| Crystal | Space group | System | Functional | Remark | Vacuum work function [eV] |
|---|---|---|---|---|---|
| NbVMo2 | Fm-3m | (110) surface, 8.8 Å film | r²SCAN+SOC | - | 4.53 |
| (10-10)-oriented CaAg₂Ga surface | No. 166 | 7.8 Å thick | HISS | - | 3.59 |
| (101)-oriented NbRu₃Ge₂ surface | No. 123 | 8.6 Å thick | hybrid DFT (HSE06) | - | 4.28 |
| CaZnPb | - | (10-10) thin film, about 12 Å thick, with indium in place of the outermost zinc | DFT (r2SCAN) | - | 4.47 |
| Cu3Al | P63/mmc | (10-10) surface, 8.9 Å film | vdW-DF-C09 | doubtful | 4.42 |
| (001)-oriented Nb₂O₂F₃ surface | No. 15 | 13.4 Å thick | DFT (r2SCAN) | - | 4.09 |
| (010)-oriented HfZr₂N surface | No. 71 | 6.6 Å thick | r²SCAN+SOC | - | 3.46 |
| (100)-oriented TiRuAgAl surface | No. 119 | 3.7 Å thick | DFT (r2SCAN) | doubtful | 3.70 |
| Hf2Ga2Al | Fdd2 | (100) surface, 11.6 Å film | r²SCAN+SOC | - | 4.04 |
| SrPdAl3 | I4mm | (100) surface, 6.5 Å film | DFT (r2SCAN) | - | 3.46 |
| (10-10)-oriented Ta₂PtAl₃ surface | No. 194 | 8.9 Å thick | SOGGA | - | 4.03 |
| (100)-oriented Y₂ScAu surface | No. 44 | 7.1 Å thick | SCAN+rVV10 | - | 3.26 |
| La2GaTe | Cmcm | (001) surface, 8.7 Å film | hybrid DFT (HSE06) | - | 2.86 |
| LaYInGa | - | (110) thin film, about 8 Å thick, with lead in place of the outermost indium | rev-vdW-DF2 | - | 3.81 |
| (010)-oriented Au₄CuGa surface | No. 65 | 10.9 Å thick | hybrid DFT (HSE06) | - | 4.91 |
| (010)-oriented CoCu₇ surface | No. 11 | 6.2 Å thick | hybrid DFT (HSE06) | doubtful | 4.27 |
| CrP | - | (100) film, about 9 Å thick, with Mo for the outermost Cr | DFT-PBEsol | - | 4.84 |
| (11-20)-oriented Y₂ZnGa₃ surface | No. 156 | 4.3 Å thick | hybrid DFT (HSE06) | - | 3.54 |
| Au₃CuIn | - | (100) thin film, thickness ≈ 8 Å, indices referred to the ordered cell | DFT (LDA) | - | 4.83 |
| (001)-oriented BaY₃Ru surface | No. 51 | 19.9 Å thick | r²SCAN+SOC | - | 2.76 |
| (110)-oriented Cs₂TaBr₂I₄ surface | No. 12 | 12.9 Å thick | DFT (r2SCAN) | - | 3.74 |
| (110)-oriented Y₃CTe surface | No. 63 | 14.6 Å thick | HISS | - | 2.89 |
| (10-10)-oriented LiZrSe₂ surface | No. 164 | 9.6 Å thick | DFT-PBEsol | - | 4.55 |
| (010)-oriented MgPd₃P surface | No. 11 | 5.9 Å thick | r²SCAN+rVV10 | - | 4.31 |
| Nb₂Co₃Sn | - | (10-10) thin film, thickness t ≈ 9 Å (ordered-cell indices), Pt substitution at the outermost Co sites | DFT-PBEsol | - | 4.72 |
| FeB₂ | - | (10-10) thin film, about 10 Å thick, with ruthenium in place of the outermost iron | DFT (LDA) | - | 5.06 |
| LiNi₂Si | - | (110) thin film, about 10 Å thick, with copper in place of the outermost lithium | DFT-PBEsol | - | 5.07 |
| Ni2PTe2 | P63/mmc | sheet, 1 layer | HSE06+D3(BJ) | - | 4.40 |
| Sc4InC2S | P-6m2 | (11-20) surface, 5.0 Å film | DFT-PBEsol | - | 3.37 |
| (10-10)-oriented TiPdAl surface | No. 194 | 7.7 Å thick | DFT-PBEsol | - | 4.89 |
| (110)-oriented ScPdIn₂ surface | No. 12 | 11.2 Å thick | DFT-PBEsol | - | 3.99 |
| (110)-oriented MgAu₂Bi surface | No. 123 | 9.7 Å thick | BEEF-vdW | - | 4.28 |